DFT results

compound & space group & functional & remark & computed E_gap [eV] & observed \\
\hline
alpha-NaOH & Cmcm & HSE06 & - & 4.92 & - \\
rutile TiO2 & - & DD-r²SCANH & - & 3.45 & band gap = 3.0 eV (rutile) \\
Ga2AlSe2S2 & R-3m & HSE06 & - & 2.33 & - \\
Be4BO4N & R3m & HSE06+D3 & - & 7.03 & - \\
anti-Ruddlesden–Popper Bi2Ca4O & - & HSE06 & - & 1.42 & - \\
HfY2S5 & Pnma, no. 62 & HSE06 & - & 2.05 & - \\
Y2Po3 & R-3m & r²SCAN & - & 1.16 & - \\
In3Ba9O2 & P-3m1, no. 164 & r²SCAN & - & 0.00 & - \\
CdK2O2 & Pbcn, no. 60 & HSE06 & - & 2.78 & - \\
Th2Co2In & P4/mbm & r²SCAN & - & 0.00 & - \\
VO2F·H2O & Pc & r²SCAN+D4 & - & 2.46 & - \\
AgMgZnAlTe4 & I-4 & HSE06 & - & 2.44 & - \\
CdTi2N & P-3m1, no. 164 & r²SCAN & - & 0.00 & - \\
CrDy2O6 & C2/c, no. 15 & HSE06 & 4f levels left out & 3.05 & - \\
MoCuO4 & Cmcm, no. 63 & HSE06 & - & 3.67 & - \\
ZrPb3O8 & P2/c, no. 13 & HSE06 & - & 1.70 & - \\